Computed values

Task: estimate the ωB97M-V/SMD//B3LYP-D4 result for the second transition state in the aqueous cleavage of the Ge-Ge bond of Ge(GeH3)(OH)2-GeH3 (a cluster model of germanium) by F⁻ (1 further explicit water, etchant at 1 mol/L, associative path; at this point: Ge-Ge breaks).
Answer: Wiberg bond order between the central Ge and the leaving Ge 0.11, q_IAO(central Ge) 1.36 e and intrinsic atomic orbital (IAO) charge of the departing germanium -0.38 e

Task: estimate the DFT (r2SCAN) result for an In atom (bonded to 5 O; to 4 O without the defect; 3.17 Å from the defect) at interstitial H (charge -1; as H on metal; nearest metals Ga at 1.7 Å, Zn at 1.8 Å, Ga at 2.7 Å, Ga at 3.1 Å and In at 3.2 Å) in a-In–Ga–Zn–O with cation ratio In:Ga:Zn = 2:3:1 (remark: not checked against measurements; a learned potential made the glass; usually not the lowest form at this charge; without the cell's charged background, about 0.2 eV higher per unit of positive charge; with the core hole its sign may differ).
Answer: initial-state ΔBE(In 1s) vs. the In mean in the defect-free film 0.30 eV and initial-state ΔBE(In 1s) vs. the same atom without the defect -0.06 eV

Task: estimate the hybrid DFT (HSE06) result for a defect pair of a Ga vacancy and Mn replacing Ga (VGa–MnGa) in alpha-GaN (charge -2, spin 3/2, about Cs symmetry) (remark: may be spin-contaminated).
Answer: sum of Ga atomic spin populations 0.10 electrons, sum of Mn atomic spin populations 3.22 electrons and sum of N atomic spin populations -0.32 electrons

Q: What does r2SCAN+rVV10 give for a neutral Si atom on C's site in H-covered diamond(111) (0.88 nm² cell) (remark: this method missed its lab check)?
A: The surface segregation energy relative to the eighth atomic layer (negative when favoured) is -1.65 eV, the energy of segregation from the 8th to the 2nd atomic layer (negative when favoured) is -1.35 eV, the segregation energy from layer 8 to layer 3, negative if favorable is -0.47 eV and the ΔE_seg from layer 8 to layer 4 (negative values favour segregation) is -0.09 eV.

Q: What does B2GP-PLYP-D3(BJ)//ωB97X-D3(BJ) give for the gas-phase dissociative ionization e⁻ + AsCl2(OiPr) → AsCl(OiPr)⁺ + Cl + 2 e⁻ (remark: not checked against measurements)?
A: The Eth (thermochemical, 0 K) is 10.79 eV.

Q: What does vdW-DF2 give for Ti(NMe2)4 adsorbed on clean Al(111) (coverage 0.91 per nm², intact) (remark: partly dissociated, with a bond stretched by over 18%)?
A: The shortest adsorbate–surface N–Al distance is 1.98 angstrom.

Task: estimate the DFT (r2SCAN) result for a Ga atom (neighbours O at 1.79, 1.83, 1.87 and 1.89 Å; nearest metal Ga at 3.05 Å; 4.66 Å from the defect) at an O vacancy holding one H (charge 0; as H on metal; the missing O was bonded to 3 Ga; nearest metals Ga at 1.6 Å, Ga at 1.7 Å, Ga at 2.3 Å, Ga at 3.3 Å and Ga at 3.4 Å) in amorphous Ga-Zn oxide (Ga:Zn = 5:1) (remark: not checked against measurements; a learned potential made the glass; this method's Ga and In couplings were 30 to 70% too small in two measured radicals; the isotropic part lacks core polarization; this form is never the stable one in HSE06).
Answer: isotropic component of the ⁶⁹Ga hyperfine coupling tensor 51.6 MHz, ⁶⁹Ga principal HFCC (smallest in magnitude) 49.6 MHz, ⁶⁹Ga hyperfine principal value (intermediate in magnitude) 49.8 MHz and largest-magnitude principal value of the ⁶⁹Ga hyperfine tensor 55.4 MHz

Q: What does HSE06 on r2SCAN geometries give for an O atom (bonded to 2 In and 1 Zn; to 2 In and 2 Zn without the defect; 2.71 Å from the defect) at interstitial H (charge +1; as a hydroxyl; nearest metals Zn at 2.3 Å, In at 2.7 Å, Zn at 2.8 Å, In at 2.9 Å and Zn at 3.0 Å) in amorphous In-Zn oxide (In:Zn = 1:2) (remark: such values missed their lab check; a learned potential made the glass; includes a lasting rearrangement of the glass)?
A: The C_Q(¹⁷O) is 5.28 MHz.

Q: What does LAK on r2SCAN geometries give for an O atom (bonded to 2 Ga and 2 Zn; 3.76 Å from the defect) at interstitial H (charge +1; as a hydroxyl; nearest metals Zn at 2.5 Å, Ga at 2.5 Å, Ga at 2.6 Å, Zn at 2.6 Å and Ga at 2.7 Å) in a-In–Ga–Zn–O with cation ratio In:Ga:Zn = 1:4:1 (remark: such values missed their lab check; a learned potential made the glass)?
A: The C_Q(¹⁷O) is -2.02 MHz.

Q: What does hybrid DFT (HSE06) give for a defect pair of Si replacing Hf and N replacing O (SiHf–NO) in ordered Hf₀.₅Zr₀.₅O₂ [Pc] (polar orthorhombic phase, Hf and Zr in alternate (001) planes, charge +2, spin 1/2, on the O site with 2 Hf and 2 Zr at a mean 2.19 Å, about C1 symmetry)?
A: The sum of Hf atomic spin populations is 0.00 electrons, the sum of N atomic spin populations is 0.69 electrons, the sum of O atomic spin populations is 0.31 electrons, the sum of Si atomic spin populations is 0.00 electrons and the sum of Zr atomic spin populations is -0.01 electrons.

Q: What does DFT (r2SCAN) give for a Ga atom (bonded to 5 O at 1.85 to 2.10 Å) in amorphous In-Ga oxide (In:Ga = 1:1) (defect-free, quenched sample 7) (remark: such values missed their lab check; a learned potential made the glass)?
A: The ⁷¹Ga quadrupole coupling C_Q (eQV_zz/h) is -17.9 MHz and the η (EFG) is 0.88.

Task: estimate the result of a mean-field microkinetic model on rev-vdW-DF2 (worse than guessing on published processes) for thermal ALD of W on W(110) from W(CH3)6, then N2O (doses: 10 Pa for 2 s then 100 Pa for 10 s, with 5 s purges) (remark: this model missed its lab check; the model has no sink for the precursor's carbon, so any that stays limits growth; saturation is unsure, as dense layers rebuild the surface; self-limited growth, with solid W17O47 favoured).
Answer: net GPC (W, 100 °C) 2.2 atoms/nm²

Q: What does r2SCAN+rVV10 give for planar-constrained hexagonal h-GaN with 16.7% of the cations replaced by In (clamped to the wurtzite phase's (0001) plane at -2% biaxial strain, one quasi-random Ga40In8N48 cell)?
A: The volume/cation is 24.47 Å3, the c/a is 1.772 and the mean in-plane stress (tensile positive) is -19.9 GPa.

Task: estimate the PBEsol on HSE06 geometries result for a defect pair of interstitial O and Hf replacing In (Oᵢ–Hf_{In}) in bixbyite In₂O₃ [Ia3̄] (charge 0, spin 1/2, on the In site with 6 O at a mean 2.19 Å, about C1 symmetry, nucleus: O with 1 Hf at 2.01 Å, 1 O at 2.09 Å and 1 In at 2.10 Å, part of the defect and with the most spin) (remark: this charge is never the stable one).
Answer: ¹⁷O A_iso -32.3 MHz, ¹⁷O dipolar hyperfine coupling T (A∥ = a_iso + 2T) -78.5 MHz, ¹⁷O CQ -7.83 MHz and net unpaired spin inside the atomic Voronoi polyhedron 0.501 electrons

Task: estimate the B3LYP-D4/C-PCM with no outer waters result for [BiBr(H₂O)₇]²⁺(aq) (dodecahedral, singlet).
Answer: highest ν_harm 3830 cm⁻¹

Task: estimate the r2SCAN+rVV10//rev-vdW-DF2 result for the decomposition of *HCOOH to *HCO and *OH on CO-modified Ru(101̄5) (CO coverage 8.9 nm⁻²) (1.35 nm² cell) (remark: the same calculation in rev-vdW-DF2 missed its lab check on clean surfaces' barriers; the barrier may be too high, as the path starts above the reactants' lowest state; the layer rearranges into a higher form than its reference, and a lower one may exist; the search may have missed a lower arrangement of the layer).
Answer: coverage-induced shift of the transition-state energy from its clean-surface value, both relative to the gas phase 0.91 eV

Q: What does DFT (r2SCAN) give for Sn replacing B (SnB) in HfB₂ [P6/mmm] (remark: not checked against measurements; may not be converged with the cell's size)?
A: The dissolution energy of Sn with elemental bulk Sn and B as reference states is 8.12 eV.

Q: What does hybrid DFT (HSE06) give for Si replacing Bi (SiBi) in Aurivillius-phase Ta₂Bi₂SrO₉ [Cmc2₁] (with the pure elements as reservoirs) (remark: not checked against measurements)?
A: The defect formation energy at mid-gap is -3.91 eV, the energetically most favorable charge state, Fermi level halfway between VBM and CBM is 1 e and the formation energy E_f of the defect with charge +1 for a Fermi level at the top of the valence band is -5.79 eV.

Q: What does PBEsol on HSE06 geometries give for a defect pair of an O vacancy and Mg replacing Ti (VO–MgTi) in tetragonal TiSrO₃ [I4/mcm] (charge +1, spin 1/2, on the O site with 4 Sr and 2 Ti at a mean 2.49 Å, about C1 symmetry, nucleus: Mg with 5 O at 1.94 to 2.01 Å, part of the defect, 4.21 Å from the atom with the most spin) (remark: this charge is never the stable one; some of the distortion may be the host's own; the isotropic part lacks core polarization)?
A: The A_iso(²⁵Mg) is 0.00 MHz and the b(²⁵Mg) = (A∥ − a)/2 is -0.04 MHz.

Q: What does HISS give for an N vacancy decorated with 2 H atoms in the interfacial region of Al₂O₃ on GaN(0001) (1.5 Å into the GaN from interface 1, the Ga face, (0001), of GaN against Al2O3) (remark: one site in one model; the passivant doesn't stay bonded at the defect; the defect moves or rebonds away from this site; includes a wider rearrangement of the stack; its depth differs with its charge; the same calculation in HSE06 missed its lab check)?
A: The ε(+5/+3) − E_VBM, GaN is 1.90 eV and the ε(+3/+1) − E_VBM, GaN is 2.31 eV.

Task: estimate the r2SCAN ΔSCF result for a Zn atom (with a share of the trapped electrons; neighbours O at 1.99, 2.03 and 2.10 Å; nearest metal Zn at 2.64 Å; 2.45 Å from the defect) at interstitial H (charge -1; as a hydroxyl; nearest metals Zn at 2.4 Å, Zn at 2.6 Å, Zn at 2.6 Å, Zn at 2.6 Å and Zn at 2.7 Å) in a-GaZnO (Ga:Zn = 1:2) (remark: not checked against measurements; a learned potential made the glass; metals trap two of the electrons, and in HSE06 such forms are almost never as stable as charge +1; includes a lasting rearrangement of the glass; without the cell's charged background, about 0.2 eV higher per unit of positive charge).
Answer: Zn 2p chemical shift in binding energy, referenced to the average of all Zn sites in the defect-free film 0.04 eV

Task: estimate the HSE06 ΔSCF on r2SCAN geometries result for an In atom (neighbours O at 2.13, 2.15, 2.15 and 2.19 Å; H at 2.01 Å; nearest metal Zn at 3.01 Å; 1.67 Å from the defect) at an O vacancy holding one H (charge -1; as H on metal; the missing O was bonded to 3 In; nearest metals In at 1.7 Å, In at 2.0 Å, In at 2.3 Å, In at 2.9 Å and Zn at 3.4 Å) in a-InZnO (In:Zn = 5:1) (remark: not checked against measurements; a learned potential made the glass; the structure isn't a minimum in HSE06; it may ionize in a larger cell; metals trap two of the electrons, and in HSE06 such forms are almost never as stable as charge +1; without the cell's charged background, about 0.2 eV higher per unit of positive charge).
Answer: In 3d chemical shift in binding energy, referenced to the average of all In sites in the defect-free film 0.43 eV

Task: estimate the DD-RSH-CAM result for Cd replacing Si (CdSi) in Si₂CN₄ [Aea2] (remark: the carriers may be the host's own; a charge may not be stable).
Answer: (2-/4-) charge transition level above the VBM 6.12 eV and (2-/4-) charge transition level below the CBM 1.33 eV

Q: What does r2SCAN+rVV10 give for polar orthorhombic (Pca21) Hf₀.₅Zr₀.₅O₂ with Ca on 3.12% of the cation sites and W on 3.12% of the cation sites (stress-free, one quasi-random Hf15Zr15CaWO64 cell)?
A: The mean Bader charge on Ca atoms is 1.58 e, the mean Bader charge on Hf atoms is 2.73 e, the mean Bader charge on Zr atoms is 2.69 e, the mean Bader charge on W atoms is 3.14 e and the mean Bader charge on O atoms is -1.34 e.